First-principles data

We ran r2SCAN meta-GGA on orthorhombic NiSi [Pnma] (under biaxial strain of +2% in the (001) plane) and found that its DOS near E_F (about ±0.2 eV) is 0.240 states/eV per atom, its E(ε) − E(0) is 9.834 meV per atom and its direction-averaged in-plane stress σ_ip (positive for tension) is 6.230 GPa. We ran DFT (PBEsol) on Pb₃C₂Ge [I4̄m2] and found that its DOS near E_F (about ±0.2 eV) is 0.251 states/eV per atom. We ran r2SCAN meta-GGA on WVN₂ [Pmm2] and found that its DOS near E_F (about ±0.2 eV) is 0.478 states/eV per atom and its average electron speed at the Fermi level is 3.990 10⁵ m/s. We ran DFT (PBE) on calcite-type VBO₃ (spin-unpolarized) and found that its DOS near E_F (about ±0.2 eV) is 1.441 states/eV per atom and its energy relative to the ferromagnetically initialized configuration is 829.9 meV per V atom.